First-principles data

## Au5In2Sb2 in P-3m1, (11-20) surface, 4.1 Å film
r²SCAN results
electronic density of states near the Fermi level (within about 0.2 eV): 0.363 states/eV per atom

## InGa4N5 in Cm, Mn substituting for Ga (site 3 of 4), 1 in 12
BEEF-vdW results
remark: doubtful: it includes the strain energy of another functional's geometry
substitution energy E<sub>sub</sub>: 1.42 eV

## MgCd<sub>3</sub>Te<sub>4</sub> in Cm
SOGGA results
remark: doubtful: it includes the strain energy of another functional's geometry
E<sub>form</sub>: -0.42 eV per atom

## Tl<sub>3</sub>Cd<sub>2</sub>I<sub>7</sub> in Pbam, (010) surface, 7.4 Å thick film
LDA results
ionization potential (IP): 5.76 eV

## YZnRhGe<sub>2</sub> in I-4m2, (100) surface, 8.0 Å thick film
AM05 results
remark: doubtful: it includes the strain energy of another functional's geometry
E<sub>surf</sub>: 1.55 J/m2

## Pb<sub>3</sub>P<sub>2</sub>Se<sub>6</sub> in P-3
r²SCAN results
harmonic mean of the directional hole effective masses: 0.322 m_0
polycrystalline shear modulus in the Voigt-Reuss-Hill approximation: 12.30 GPa
Hill Young's modulus E<sub>H</sub>: 33.24 GPa
elastic constant C<sub>11</sub>: 52.56 GPa
elastic constant C<sub>12</sub>: 32.58 GPa
elastic constant C<sub>13</sub>: 26.61 GPa

## Fe4Pd3Ni in I4/mmm
PBEsol+DMFT results
largest paramagnetic-state d-shell local moment at long times: 2.594 μB
highest instantaneous on-site magnetic moment of the d electrons: 2.798 μB

## Cd<sub>3</sub>ZnS<sub>4</sub> in P3m1, Cl on the S site (site 5 of 8), 1 in every 24 substituted
LDA results
computed largest E<sub>g</sub> near the Fermi energy: 0.631 eV
computed ε(lowest unoccupied) − ε(highest occupied): 0.000 eV

## orthorhombic CaF<sub>2</sub>, Ce on the Ca site, 1 in every 8 substituted
PET-OMat-S (machine-learned potential) results
substitution energy E<sub>sub</sub>: 2.10 eV

## Hf<sub>3</sub>Pd<sub>4</sub>Si<sub>4</sub> in Immm
HSE12s results
electronic density of states near the Fermi level (within about 0.4 eV): 0.243 states/eV per atom

## C49 HfGe<sub>2</sub>, (110) surface, 14.7 Å thick film
r²SCAN results
E<sub>surf</sub>: 1.56 J/m2

## Cu<sub>3</sub>NbSe<sub>3</sub>Te in R3m, neutral missing Te atom, supercell size: 32 atoms
r²SCAN results
mean outward relaxation of the nearest neighbours around the defect: 0.034 Å
maximum host-atom displacement: 0.138 Å